Within r2SCAN, FeZnMg₁₄O₁₆ (Pmmm, orthorhombic) is found to have a slowest magnon speed of 0.65 km/s.